Calculated properties

* RuLaSi2 [Cmcm]: r2SCAN magnetic moment per atom 0.0 μB per atom
* PtAlSi [F-43m]: r2SCAN magnetic moment per atom 0.0 μB per atom